Computed values

formula, space group, theory, remark, heat of formation [eV/atom]
CoAg2Cu2, I4/mmm, PBEsol, -, 0.17
Mo2NbTa, Cmm2, r2SCAN, -, -0.07
Ge3O8Si, Cc, PBEsol, -, -1.94
Cd2Zn6Se5STe2, Cm, r2SCAN, -, -0.73
F8MgSrZn2, Cmmm, r2SCAN+D3(BJ), -, -3.25
Cs2KMoBrCl5, I4mm, MACE-MPA-0+D3(BJ) (machine-learned potential), -, -1.76
Ta2W3Mo4, P-3m1, HSE06, doubtful: it includes the strain energy of another functional's geometry, -0.14
CdMg2Se4Zn, I-42m, PBEsol, -, -0.91
Ca3GeP6Sn5, Cm, HSE06, doubtful: it includes the strain energy of another functional's geometry, -0.50
Mg2ScY3, P4/mmm, PBEsol, -, -0.04
CN3Nb4Ru4, I4mm, r2SCAN, -, -0.61
Ba2Ir3O9, I23, MACE-MPA-0 (machine-learned potential), -, -1.59